Computed values

With MACE-MPA-0 (machine-learned potential), we obtain for UIrSb (space group F-43m) a lowest optical phonon at the zone centre (negative if imaginary) of 110.6 cm⁻¹. Calculations on BaCaBi (space group P4/nmm, #129) with DFT (PBEsol) yield a lowest optical phonon at the zone centre (negative if imaginary) of 37.44 cm⁻¹. Calculations on V₃Cr₂Al (space group P4/mmm, #123) with DFT (PBEsol) yield a lowest optical phonon at the zone centre (negative if imaginary) of 92.98 cm⁻¹. With rVV10, we obtain for Cu₂Te₃ (space group R-3m, #166) a lowest optical phonon at the zone centre (negative if imaginary) of -30.21 cm⁻¹. Calculations on Ir₂GaB (space group Cmcm, #63) with PET-OMat-S (machine-learned potential) yield a lowest optical phonon at the zone centre (negative if imaginary) of 56.57 cm⁻¹. With MACE-MPA-0 (machine-learned potential), we obtain for La₄NbZrO₁₀ (space group Amm2, #38) a lowest optical phonon at the zone centre (negative if imaginary) of -142.2 cm⁻¹. With MACE-MPA-0 (machine-learned potential), we obtain for Nb3Co (space group P4/mmm) a lowest optical phonon at the zone centre (negative if imaginary) of 91.95 cm⁻¹. Calculations on Mn2SeTe (space group P3m1) with DFT (PBEsol) (remark: not the ground state) yield a lowest optical phonon at the zone centre (negative if imaginary) of 37.15 cm⁻¹.